GGA-PBEsol gives Pd$_\text{Cu}$ (16-fold site) in AuBe5-type LuCu$_{5}$ (on 1 of 20 sublattice sites) a mean density of states in a window of roughly ±0.4 eV centred on E$_{F}$ of 0.493 states/eV per atom. GGA-PBEsol predicts that AgAl [No. 6] (with +1.5% equibiaxial strain applied parallel to (001)) (remark: doubtful: the k-mesh, or the interpolation on it, may be too coarse) has a mean density of states in a window of roughly ±0.4 eV centred on E$_{F}$ of 0.319 states/eV per atom. GGA-PBEsol gives neutral V$_\text{Ti}$ (site 1 of 2) in HfZrTi$_{4}$N$_{6}$ [No. 2] (periodic cell with 24 atoms) (remark: doubtful: it relaxed to a cell whose proportions differ from the given one's by over 8%) a mean density of states in a window of roughly ±0.4 eV centred on E$_{F}$ of 0.334 states/eV per atom. GGA-PBE gives Si5GeC2Sn2 [Imm2] (remark: doubtful) a mean density of states in a window of roughly ±0.4 eV centred on E$_{F}$ of 0.223 states/eV per atom. r²SCAN gives neutral V$_\text{Ca}$ in CaAu$_{5}$ [No. 216] (periodic cell with 24 atoms) a mean density of states in a window of roughly ±0.4 eV centred on E$_{F}$ of 0.219 states/eV per atom. GFN1-xTB (tight binding) gives CdI2-type platinum diselenide (with -2% equibiaxial strain applied parallel to (0001)) a mean density of states in a window of roughly ±0.4 eV centred on E$_{F}$ of 0.436 states/eV per atom. LAK predicts that MoN (molybdenum mononitride) [No. 194] has a mean density of states in a window of roughly ±0.4 eV centred on E$_{F}$ of 0.401 states/eV per atom. rev-vdW-DF2 predicts that NbWSe$_{2}$Te$_{2}$ [No. 156] has a mean density of states in a window of roughly ±0.4 eV centred on E$_{F}$ of 0.467 states/eV per atom. GGA-PBEsol predicts that Th$_{8}$CdCu$_{3}$ [No. 89] has a mean density of states in a window of roughly ±0.4 eV centred on E$_{F}$ of 1.170 states/eV per atom, a G$_{Hill}$ of 32.05 GPa, an aggregate Young's modulus Y (VRH) of 84.83 GPa, a maximum zone-centre vibrational frequency of the computational cell of 157.8 cm-1, a mixing energy relative to Th$_{2}$Cu and Th$_{2}$Cd in the I4/mcm structure of 18.27 meV per atom and a Poisson's ratio from the Hill-averaged bulk and shear moduli of 0.323. optB88-vdW predicts that Sb substituting for Te (next to 3 Cd and 3 Mg) in CdMg4SeTe4 [R-3m] (1 in 12) has a mean density of states in a window of roughly ±0.4 eV centred on E$_{F}$ of 0.207 states/eV per atom. GGA-PBEsol predicts that MnCoSn$_{2}$O$_{6}$ [No. 146] (remark: not the ground state; doubtful: the average over energy may be far from the value at the Fermi level itself, and can even change the other way) has a mean density of states in a window of roughly ±0.4 eV centred on E$_{F}$ of 0.382 states/eV per atom and an electron spin polarization in an energy window around E$_{F}$ of -35.41 %. DFT-LDA gives NbC (niobium carbide) [No. 216] a mean density of states in a window of roughly ±0.4 eV centred on E$_{F}$ of 0.506 states/eV per atom. rev-vdW-DF2 gives In$_{3}$GaSbBi$_{3}$ [No. 25] a mean density of states in a window of roughly ±0.4 eV centred on E$_{F}$ of 0.386 states/eV per atom. GGA-PBEsol predicts that O substituting for N (site 1 of 3) in Ti4NbC2N3 [R3m] (8.33% O) has a mean density of states in a window of roughly ±0.4 eV centred on E$_{F}$ of 0.365 states/eV per atom. r²SCAN predicts that neutral V$_\text{Cd}$ in CdAl$_{4}$ [No. 166] (periodic cell with 35 atoms) has a mean density of states in a window of roughly ±0.4 eV centred on E$_{F}$ of 0.354 states/eV per atom. optB88-vdW gives Hf$_{2}$Ti$_{3}$CN$_{4}$ [No. 166] a mean density of states in a window of roughly ±0.4 eV centred on E$_{F}$ of 0.367 states/eV per atom.